Formula & Space group & Theory & Remark & Result & experimental value \\
\hline
α-TiAu & - & r2SCAN & - & D(E) averaged from about 0.2 eV below to about 0.2 eV above E_F 0.503 states/eV per atom; average band velocity magnitude at E_F 4.439 10⁵ m/s & - \\
PtMn & Pm-3m & HSE06 & not the ground state & D(E) averaged from about 0.2 eV below to about 0.2 eV above E_F 0.443 states/eV per atom; spin polarization around the Fermi energy -40.48 %; highest spin magnetic moment among all atomic sites 4.396 μB & PtMn (ordered): ordered moment = 4.3 μB (for Mn, neutron diffraction) \\